DFT (r2SCAN) run on K4Er(P3O9)2Cl·3H2O [P63/m, No. 176] finished: distance to the next valence band = 0.02 eV
DFT (r2SCAN) run on Sc4ZrGa5 [P4/mmm, No. 123] finished: reflectance (450 nm) = 51 %, reflectance (550 nm) = 50 %, reflectance (633 nm) = 49 %, reflectance (650 nm) = 48 %
DFT (r2SCAN) run on Pd6In2H [Fm-3m, No. 225] finished: formation energy = -0.48 eV/atom
DFT (r2SCAN) run on SrCa3Pd [Pm, No. 6] finished: states at the Fermi level per eV per atom of its element (Sr 4d) = 0.79, states at the Fermi level per eV per atom of its element (Ca 3d) = 0.54, states at the Fermi level per eV per atom of its element (Pd 4d) = 0.070